Within r²SCAN+rVV10//rev-vdW-DF2, the reaction of adsorbed Mo(OH) with adsorbed H to give adsorbed Mo and adsorbed H2O on the (111) surface of molybdenum (remark: the same calculation in rev-vdW-DF2 missed its lab check; the saddle is only one stage's, and another may be higher; DFT didn't follow the whole path) is found to have an activation barrier from the separately adsorbed reactants of 2.03 eV. the reaction Ru(CH2CHCH2)2(cod)* + O* → Ru(cyclo[CCH2CH2CHCHCH2CH2CH])(CH2CHCH2)2* + OH* on Ru(0001) (cod: 1,5-cyclooctadiene) was studied in r²SCAN+rVV10//rev-vdW-DF2 (remark: the same calculation in rev-vdW-DF2 missed its lab check), where its activation barrier from the separately adsorbed reactants equals 1.45 eV.